DFT results

C6H6* dissociation to cyclo[CCHCHCHCHCH]* and H* over Co(0001); r2SCAN+rVV10//rev-vdW-DF2 (remark: the same calculation in rev-vdW-DF2 missed its lab check); Ea from the adsorbed reactant 0.99 eV; transition-state energy relative to the gas-phase reactant -0.62 eV
the reaction CH2N* → HCN* + H* on Si/Ti-terminated C54-TiSi2(131) (axes a < b < c); r2SCAN+rVV10//rev-vdW-DF2 (remark: the same calculation in rev-vdW-DF2 missed its lab check); Ea from the adsorbed reactant 1.28 eV
CH3CHCH* → CH3CCH* + H* on Ni(111); RPBE//rev-vdW-DF2; Ea from the adsorbed reactant 0.40 eV
reaction Ir(acac)3* → Ir(CH3C(O)CHC(CH2)O)(acac)2* + H* on Si-terminated IrSi(011) (axes b < a < c), acac: acetylacetonate; RPBE//rev-vdW-DF2 (remark: the barrier may be too low, as DFT didn't follow the whole path; the reactant is unbound in this method, so this means little); Ea from the adsorbed reactant 1.58 eV
reaction cyclo[C(CH2CH3)CH2CHCHCHCH]* → PhEt* + H* on Mo(110), PhEt: ethylbenzene; RPBE//rev-vdW-DF2; Ea from the adsorbed reactant 0.09 eV
the reaction SiF* → F* + Si* on Si-terminated hexagonal MoSi2(10-11); optB88-vdW//rev-vdW-DF2 (remark: the same calculation in rev-vdW-DF2 missed its lab check); Ea from the adsorbed reactant 1.01 eV
detachment of CH2CHCHCH from surface-bound Rh(CH2CHCHCH), with both CH2CHCHCH and Rh staying adsorbed, on Rh(111); optB88-vdW//rev-vdW-DF2 (remark: the same calculation in rev-vdW-DF2 missed its lab check); Ea from the adsorbed reactant 0.55 eV
H2* dissociation to 2 H* on Cu(111); r2SCAN+rVV10//rev-vdW-DF2 (remark: the same calculation in rev-vdW-DF2 missed its lab check); Ea from the adsorbed reactant 0.33 eV; transition-state energy relative to the gas-phase reactant 0.29 eV
the reaction cyclo[C(CHCH)CH(O)CHCHCHCH]* → cyclo[C(CHC)CH(O)CHCHCHCH]* + H* on Ru(10-15); optB88-vdW//rev-vdW-DF2 (remark: the same calculation in rev-vdW-DF2 missed its lab check); Ea from the adsorbed reactant 0.06 eV
the reaction IrF6* → IrF5* + F* on Ir(111) precovered with 7.8 Si per nm², 1.03 nm² cell; r2SCAN+rVV10//rev-vdW-DF2 (remark: the same calculation in rev-vdW-DF2 missed its lab check on clean surfaces' barriers; the surface itself rearranges; an adsorbed state may be short-lived; it may split as it lands; further bonds break past the saddle); Ea from the adsorbed reactant 0.01 eV
MoOBr2* decomposition to MoOBr* + Br* over Mo/N-terminated β-Mo2N(001); RPBE//rev-vdW-DF2; Ea from the adsorbed reactant 0.40 eV
reaction Ni(CH2CHCH2)(Cp)* → Ni(Cp)* + CH2CHCH2* on Ni/Si-terminated NiSi(111) precovered with 2.6 Si per nm², 1.16 nm² cell; r2SCAN+rVV10//rev-vdW-DF2 (remark: the same calculation in rev-vdW-DF2 missed its lab check on clean surfaces' barriers); Ea from the adsorbed reactant 0.21 eV; transition-state energy relative to the gas-phase reactant -1.67 eV
decomposition of chemisorbed or physisorbed CH3C(CH)O to surface-bound CH3CCH and O on Al/Rh-terminated RhAl(110); r2SCAN+rVV10//rev-vdW-DF2 (remark: the same calculation in rev-vdW-DF2 missed its lab check); Ea from the adsorbed reactant 0.91 eV
formation of SiI2N(C(CH3)(NCH(CH3)2))(CH(CH3)2) and atomic iodine from SiI3N(C(CH3)(NCH(CH3)2))(CH(CH3)2) on Ni-terminated δ-Ni2Si(100) (all species adsorbed, axes b < a < c); RPBE//rev-vdW-DF2 (remark: a lower, chelated state may have been missed; further bonds break past the saddle; the reactant is unbound in this method, so this means little); Ea from the adsorbed reactant 0.12 eV
reaction Ni(EtCp)2* → Ni(cyclo[C(CHCH3)CHCHCHCH])(EtCp)* + H* on Si-terminated NiSi2(111); rev-vdW-DF2 (remark: this method missed its lab check); Ea from the adsorbed reactant 0.62 eV; transition-state energy relative to the gas-phase reactant -0.94 eV
the reaction Al(CH3)2F* → Al(CH3)F* + CH3* on Al-terminated RuAl(100); r2SCAN+rVV10//rev-vdW-DF2 (remark: the same calculation in rev-vdW-DF2 missed its lab check; the saddle has no imaginary mode on a rigid slab); Ea from the adsorbed reactant 0.84 eV; transition-state energy relative to the gas-phase reactant -1.34 eV
CHNH* → CNH* + H* on the N-terminated ε-TaN(10-11) surface; optB88-vdW//rev-vdW-DF2 (remark: the same calculation in rev-vdW-DF2 missed its lab check); Ea from the adsorbed reactant 1.58 eV
reaction Ti(C2H4)CpCl2* → TiCpCl2* + C2H4* on Al-terminated Al3Ti(110); rev-vdW-DF2 (remark: this method missed its lab check); Ea from the adsorbed reactant 0.55 eV
surface decomposition of CHNH* to HCN* + H* on the Si termination of TaSi2(10-12); optB88-vdW//rev-vdW-DF2 (remark: the same calculation in rev-vdW-DF2 missed its lab check; the surface itself rearranges); Ea from the adsorbed reactant 1.06 eV
the reaction AlClF* → AlF* + Cl* on Al/Ni-terminated NiAl(110); r2SCAN+rVV10//rev-vdW-DF2 (remark: the same calculation in rev-vdW-DF2 missed its lab check; the saddle has no imaginary mode on a rigid slab); Ea from the adsorbed reactant 0.61 eV
reaction Ti(N(CH3)2)3(Cp)* → Ti(cyclo[CCHCHCHCH])(N(CH3)2)3* + H* on Al-terminated γ-TiAl(110); RPBE//rev-vdW-DF2 (remark: may include the slab's own magnetism; the reactant is unbound in this method, so this means little); Ea from the adsorbed reactant 1.71 eV